First-principles data

3C-SiC [F4̄3m, No. 216], B replacing Si (B(Si)) by HSE06 (remark: not checked against measurements) => zero phonon line (electron capture at charge 0) 1.88 eV, relaxation energy (electron capture at charge 0) 0.94 eV, mean phonon energy (electron capture at charge 0) 61 meV, lower bound on the Huang Rhys factor (electron capture at charge 0) 15.3, classical barrier to nonradiative capture (electron capture at charge 0) 0.24 eV, emission peak if radiative (electron capture at charge 0) 0.94 eV
C interstitial near the 4H-SiC(112̄0)/nitrided SiO₂ interface, depth 0.1 Å in a-SiO₂ from interface 2, q = +2: 1 H, 1 N and 1 Si neighbours, q = -2: 1 O and 2 Si neighbours by HSE06 (remark: one site in one model; includes a wider rearrangement of the stack; its rebonding leaves an atom further out short of a bond; the defect moves or rebonds away from this site; not converged with the cell's size; this method missed its lab check) => effective correlation energy U (charge -1) -0.73 eV
wurtzite GaN [P6₃mc, No. 186], Cd replacing Ga complexed with F in an interstitial position (Cd(Ga)–Fᵢ), defect charge -1, near-Cs geometry, strictly C1 by HSE06 at r2SCAN's lattice => mean distance from F to 2 Ga neighbours (for the defect's F) 2.034 Å
non-crystalline In-Ga oxide of metal composition In:Ga = 2:1, O atom (bonded to 2 In and 1 Ga at 1.82 to 2.08 Å), no defects, quench #8 by r2SCAN with semicore states (remark: such values missed their lab check; a learned potential made the glass) => quadrupole coupling C_Q of ¹⁷O 5.77 MHz
sapphire (Al₂O₃), Y replacing Al complexed with Y replacing Al (Y(Al)–Y(Al)), charge -1, spin 1/2, about C1 symmetry, nucleus: Y with 7 O at 2.09 to 3.02 Å, part of the defect, 3.25 Å from the atom with the most spin by HSE06 (remark: hardly checked against measurements for such a metal; the orbital term is left out, and may be large; the isotropic part lacks core polarization) => principal ⁸⁹Y hyperfine value (smallest in size) -20.3 MHz, principal ⁸⁹Y hyperfine value (middle in size) -25.2 MHz, principal ⁸⁹Y hyperfine value (largest in size) -32.4 MHz
Si0.5Ge0.5(100)-(2×1), with one Cl on each dimer atom, C atom (in CH3; bonded to 3 H, and to Si of the surface) of reacted AlMe2Cl (split into CH3AlCl2 (with Cl from the slab, on Cl) and CH3 (on Si)), coverage 0.82 per nm² by HSE06 ΔSCF on r2SCAN+rVV10 geometries (remark: not checked against measurements; one random arrangement of the alloy; other products may be lower) => core-level C 1s binding-energy shift (relative to C bonded to 3 H and Al in gaseous AlMe2Cl) -0.92 eV
(111) face of bare nickel, ordered monolayer of the thiol C12H23F3S (R-SH → RS* + ½ H2, R = 12,12,12-trifluorododecyl), Γ = 3.21 molecules nm⁻², 1/cell by optB88-vdW on rev-vdW-DF2 geometries (remark: not checked against measurements) => reaction energy per molecule (from the uncoated surface and the gas, negative if favourable) -3.05 eV
elementary step SiH₃N(CH₃)₂* → N(CH₃)₂* + SiH₃* on Ru/Si-terminated RuSi(110) in the CsCl structure, precovered with 14.4 Si nm⁻², surface cell area 0.97 nm² by rev-vdW-DF2 (remark: this method missed its lab check on clean surfaces' barriers) => activation barrier from the adsorbed reactant 0.50 eV, energy of the transition state relative to the gas-phase reactant -0.18 eV